r²SCAN+rVV10 run on hydroxylated (1̄11) surface of monoclinic HfO₂, bearing 2.3 terminal and 2.3 bridging OH groups per square nanometre, reaction O-Hf(NEtMe)3* → O-HfH(NEtMe)2* + MeN=CHMe (β-hydride elimination; following O-H* + Hf(NEtMe)4 → O-Hf(NEtMe)3* + HNEtMe; the grafted Hf is bonded to two O of the surface), A = 1.31 nm² per surface cell (remark: not checked against measurements) finished: net reaction energy to the desorbed, separated products = 2.24 eV, reaction energy to separated products at the most favorable site found = 1.97 eV, reaction energy to the adsorbed products, before desorption = 1.71 eV, desorption energy of the volatile product = 0.53 eV
rev-vdW-DF2//r²SCAN+rVV10 run on wurtzite CoO(0001) with 5.7 bridging OH per nm² (a model of cobalt's native oxide), reaction RuCp2 → Ru(C5H5)* + C5H5* (RuCp2 = bis(cyclopentadienyl)ruthenium), 1.40 nm² cell (remark: not checked against measurements; this method nearly closes the oxide's gap) finished: adsorbed-product state energy with respect to the isolated reactants = 0.66 eV
optB88-vdW//rev-vdW-DF2 run on Al(CH₃CH(CH₂)CH₃)Br* → Al(CH₃CH(CH₂)CH₃)* + Br* on the Al/Sc-terminated Al₃Sc(111) surface (remark: this method puts whole depositions too far uphill) finished: energy change of the surface reaction, each species adsorbed on its own = 0.00 eV
r²SCAN+rVV10//rev-vdW-DF2 run on elementary step cyclo[C(CHC)CHCHCHCH]* + O* -> cyclo[C(CHC)CCHCHCH]* + OH* on the Ru(0001) surface (remark: not checked against measurements) finished: energy change of the surface reaction, each species adsorbed on its own = 1.39 eV
rev-vdW-DF2 run on N₂H₄* → NH₂NH* + H* on Ir(111) precovered with 3.9 NH/nm², in-plane cell area 1.03 nm² (remark: not checked against measurements; the layer has a lower arrangement that the search missed; the search may have missed a lower arrangement of the layer) finished: energy change of the surface reaction, each species adsorbed on its own = 0.08 eV
RPBE//rev-vdW-DF2 run on *MoNI₃ + *H → *MoNI₂ + *HI over Mo/N-terminated β-phase Mo₂N(001) (remark: this method puts whole depositions too far uphill; the program warned about an electronic state) finished: energy change of the surface reaction, each species adsorbed on its own = 1.74 eV
r²SCAN+rVV10 run on methylated amorphous SiO₂ as a model for SiOCH, with 2.8 Si–CH₃ nm⁻² and 1.4 OH nm⁻², reaction O-H* + Ru(cymene)(chd) → O-Ru(chd)(cymene·H)* (Ru(cymene)(chd) = (1,3-cyclohexadiene)(p-cymene)ruthenium) at a full inhibitor layer of acetic acid (bound by AcOH + OH* → C2H3O2* + H2O; 0.7 per nm²), A = 1.45 nm² per cell (remark: not checked against measurements; one patch of a glass that a learned potential made; the slab may have a lower form) finished: adsorbed-product state energy with respect to the isolated reactants = 0.65 eV
optB88-vdW//rev-vdW-DF2 run on the reaction CH3OH* → CH3O* + H* on Si-terminated NiSi2(111) (remark: not checked against measurements) finished: energy change of the surface reaction, each species adsorbed on its own = -1.22 eV
rev-vdW-DF2//r²SCAN+rVV10 run on clean copper (111) surface, reaction [C6H13S]* + HfCl4 → Cl* + [C6H13S]HfCl3 at a full inhibitor layer of hexanethiol (bound by HexSH → C6H13S* + ½ H2; 6.1 per nm²), less one molecule per cell,, A = 1.48 nm² per cell (remark: not checked against measurements) finished: energy of the separated products relative to the separated reactants = 1.12 eV
optB88-vdW//rev-vdW-DF2 run on reaction Rh(EtCp)(CO)2* → Rh(CO)2* + (EtCp)* on Rh(111) (remark: this method puts whole depositions too far uphill) finished: energy change of the surface reaction, each species adsorbed on its own = -0.57 eV
RPBE//rev-vdW-DF2 run on the reaction CH3C* → CH2C* + H* on Al/Ir-terminated IrAl(110) (remark: not checked against measurements) finished: energy change of the surface reaction, each species adsorbed on its own = 0.19 eV
r²SCAN+rVV10//rev-vdW-DF2 run on surface reaction H₂* + Br* → HBr* + H* on the Mo(111) surface (remark: not checked against measurements) finished: energy change of the surface reaction, each species adsorbed on its own = 1.73 eV
RPBE//rev-vdW-DF2 run on TiH(NH)* dissociation into TiH* and NH* on the N/Ti-terminated TiN(100) surface (remark: this method puts whole depositions too far uphill) finished: energy change of the surface reaction, each species adsorbed on its own = 2.16 eV
PBE0-D3(BJ) on r²SCAN+rVV10 geometries run on AlN (amorphous), reaction Al-N + H2 → Al-H + H-N of one molecule with one Al-N bond, for one 1.9 Å bond chosen as representative, with 4 N around the Al under attack and 4 Al around the leaving N, at 112°, 116° and 121° to the bond (remark: the same calculation in r2SCAN+rVV10 missed its lab check on reaction energies; a learned potential made the glass; other bonds change too; the search is unsure in glasses with a metal; the attacked bond doesn't fully break) finished: energy change on reaction, starting from the free gas and the gas-free glass (negative when favoured) = 0.45 eV
r²SCAN+rVV10//rev-vdW-DF2 run on surface reaction SiCl₂_ads → SiCl_ads + Cl_ads on CoSi(100), Co/Si termination (remark: not checked against measurements; the slab's lower magnetic state isn't used) finished: energy change of the surface reaction, each species adsorbed on its own = 0.01 eV
rev-vdW-DF2//r²SCAN+rVV10 run on Si0.5Ge0.5(100)-(2×1), with one H on each dimer atom, reaction Ge-H* + SiH4 → Ge-SiH3* + H2, 1.22 nm² cell (remark: not checked against measurements; one random arrangement of the alloy) finished: adsorbed-product state energy with respect to the isolated reactants = -0.36 eV, energy of the separated products relative to the separated reactants = -0.33 eV, ΔE_des (gaseous product) = 0.03 eV
r²SCAN+rVV10//rev-vdW-DF2 run on reaction AlF* → Al* + F* on Al-terminated γ-TiAl(110) (remark: this method puts whole depositions too far uphill; the slab's lower magnetic state isn't used) finished: energy change of the surface reaction, each species adsorbed on its own = 0.96 eV
r²SCAN+rVV10 run on bare W(110), reaction SiH3(nBu) → SiH2(nBu)* + H* (SiH3(nBu) = butylsilane), 1.13 nm² cell (remark: not checked against measurements) finished: reaction energy from the separated reactants to the adsorbed products, with the surface annealed = -3.84 eV
rev-vdW-DF2 run on Al(CH₃)₃Cl(ads) → Al(CH₃)₂Cl(ads) + CH₃(ads) on Al-terminated theta-CuAl₂(001) (remark: this method puts whole depositions too far uphill) finished: energy change of the surface reaction, each species adsorbed on its own = -0.54 eV
optB88-vdW//rev-vdW-DF2 run on reaction Ti(N(CH3)2)3(Cp)* → Ti(cyclo[CCHCHCHCH])(N(CH3)2)3* + H* on Si-terminated C54-TiSi2(111) (remark: this method puts whole depositions too far uphill; the surface itself rearranges) finished: energy change of the surface reaction, each species adsorbed on its own = 0.07 eV
r²SCAN+rVV10 run on Si(100)-(2×1) with 0.5 ML OH and 0.5 ML H, one of each per dimer, every OH on the same side of the dimer row, reaction O-H* + O-HfCl3* → (O)2HfCl2* + HCl (later ligand exchange; following O-H* + HfCl4 → O-HfCl3* + HCl; the grafted Hf is bonded to one O and one OH of the surface), A = 1.18 nm² per surface cell (remark: not checked against measurements) finished: net reaction energy to the desorbed, separated products = 0.82 eV, reaction energy to the adsorbed products, before desorption = 0.37 eV, desorption energy of the volatile product = 0.45 eV
RPBE//rev-vdW-DF2 run on surface decomposition of HN(CH₃)₂* to N(CH₃)₂* + H* on the Si termination of Mo₃Si(110) (remark: not checked against measurements) finished: energy change of the surface reaction, each species adsorbed on its own = 0.42 eV
rev-vdW-DF2 run on surface reaction C₂H₅_ads → CH₃CH_ads + H_ads on RhAl(110), Al/Rh termination (remark: not checked against measurements) finished: energy change of the surface reaction, each species adsorbed on its own = 0.09 eV
r²SCAN+rVV10 run on hydroxylated alpha-Al₂O₃ (0001) surface with 15.3 bridging OH groups per square nanometre, reaction O-H* + Hf(NEt2)4 → O-Hf(NEt2)3* + HNEt2 (first ligand exchange), A = 1.37 nm² per surface cell (remark: not checked against measurements; other bonds change too) finished: overall reaction energy, from separated reactants to separated products = -1.58 eV
optB88-vdW//rev-vdW-DF2 run on MoO₂I₂* dissociation to MoO₂I* + I* over the hexagonal MoSi₂(101̄1) surface with Si termination (remark: this method puts whole depositions too far uphill; the surface itself rearranges) finished: energy change of the surface reaction, each species adsorbed on its own = -0.57 eV